Computed values

With HSE06, we obtain for the Na_Al defect in ordered AlSb0.5As0.5 (P-4m2) (alloy with ordered site occupancies) a nearest-neighbour Na–As distance, charge state 0 of 2.67 Å, a displacement of Na from the lattice site in charge state 0 of 0.72 Å, a nearest-neighbour Na–As distance, charge state -1 of 2.65 Å, a displacement of Na from the lattice site in charge state -1 of 0.41 Å, a nearest-neighbour Na–As distance, charge state -2 of 2.66 Å and a displacement of Na from the lattice site in charge state -2 of 0.38 Å.